Simulation summary

Calculations on the (11-20) facet of rhombohedral GaAlP2 (R3m) (9.6 Å thick) with HSEsol yield an electron affinity of 4.47 eV. With DFT (PBE), we obtain for the (111) surface of Cs2IrCl6 (Fm-3m) (11.7 Å film) (remark: doubtful: it includes the strain energy of another functional's geometry) a surface formation energy of 0.08 J/m^2. Calculations on the (11-20) facet of trigonal CdZn2S2Se (P3m1) (5.9 Å thick) with DFT (PBEsol) yield a surface formation energy of 0.39 J/m^2. With PET-OMAD-S (machine-learned potential), we obtain for a neutral Pd vacancy (12-fold site) in NaYPd10 (P6/mmm) (36-atom cell, from the pure elements) a formation energy E_f of 1.09 eV. Calculations on a neutral Nb vacancy in NbMoSe4 (P-6m2) (24-atom cell, from the pure elements) with PBE+D3(BJ) yield a formation energy E_f of 4.26 eV. Calculations on the (100) facet of tetragonal YTiGe (P4/nmm) (6.0 Å thick) with DFT-LDA (remark: doubtful: it includes the strain energy of another functional's geometry) yield a surface formation energy of 1.88 J/m^2. With DFT (PBEsol), we obtain for the (100) facet of monoclinic PdPtS2 (P2/m) (21.4 Å thick) (remark: doubtful: it includes the strain energy of another functional's geometry) a surface formation energy of 0.69 J/m^2. Calculations on the (110) facet of tetragonal HfTi2N3 (I4/mmm) (4.3 Å thick) with DFT (PBEsol) yield an E_vac − E_F of 2.52 eV. With r2SCAN meta-GGA, we obtain for the (111) facet of vacancy-ordered double perovskite Cs2TeI6 (6.7 Å thick) an average nearest-neighbor distance of 3.187 Å, an extent of the slab's atomic coordinates along the surface normal of 3.432 Å and a shortest interatomic distance of 2.963 Å. Calculations on tetragonal SrCaAu4O8 (I-4) with LDA (VWN) yield a theoretical energy band gap of 1.63 eV. Calculations on C40 TaSi2 with DFT (PBE) yield a heat of formation of -0.47 eV atom⁻¹. Experimentally, it has a formation enthalpy of -28.5 kcal/mol (hexagonal, 298 K). With DFT (PBEsol), we obtain for Ni substituting for Rh in RhCuAl4 (I422) (1 in 4) an energy of substitution of 0.76 eV. Calculations on a neutral Si vacancy (site 1 of 2) in HfZrSi2O8 (I-4m2) (36-atom cell, from the pure elements) with DFT (PBEsol) yield a formation energy E_f of 15.32 eV. Calculations on the (110) facet of monoclinic KAg3Se2 (C2/m) (4.2 Å thick) with DFT (PBE) yield an average nearest-neighbor distance of 2.616 Å, an extent of the slab's atomic coordinates along the surface normal of 4.220 Å and a shortest interatomic distance of 2.472 Å. With DFT-LDA, we obtain for a P atom occupying a Te lattice site (site 4 of 4) in monoclinic WMoTe4 (P2_1/m) (x_P = 12.5%) a density of states N(E) averaged over approximately E_F ± 0.4 eV of 0.393 states/eV per atom. With r²SCAN+D4, we obtain for rhombohedral InGaS3 (R32) (remark: doubtful: it includes the strain energy of another functional's geometry) a heat of formation of -0.74 eV atom⁻¹.